Simulation summary

## PbSn4S5(100) surface in I4, No. 79, t_film = 9.1 Å
LDA results
EA: 3.80 eV

## HfPt4S4Se6 in C2/m, No. 12, ultrathin sheet, 2L
N12 results
E_vac − E_VBM: 5.21 eV

## MgCdZnSe3 in Cm, No. 8, neutral point defect V_Se (next to 2 Cd, 1 Mg and 1 Zn), 36-site supercell
SOGGA11-X results
calculated largest gap near EF: 4.226 eV
calculated energy of the lowest unoccupied state relative to the highest occupied state: 4.226 eV

## ordered Mg0.4Cd0.6Se0.2S0.2Te0.6 in C222_1, No. 20
PBEsol results
effective mass of electrons: 0.13 m_e

## ScRhCuSi2(100) surface in I-4m2, No. 119, t_film = 7.7 Å
SOGGA results
remark: doubtful: it includes the strain energy of another functional's geometry
surface energy: 2.01 J m⁻²

## In5GaAs4Sb2 in Pmm2, No. 25, neutral point defect V_In (site 1 of 5), 24-site supercell
PBEsol results
remark: doubtful
total magnetic moment per cell: 0.471 Bohr magnetons
largest atomic spin magnetic moment: 0.030 Bohr magnetons

## ZrAuCu in P-6m2
HSE12s results
near-Fermi-level density of states (DOS, window half-width ≈ 0.4 eV): 0.531 states/eV per atom

## Sr8BiSb5 in I-4, neutral O interstitial, 28-atom cell
HSE06 results
near-Fermi-level density of states (DOS, window half-width ≈ 0.4 eV): 0.467 states/eV per atom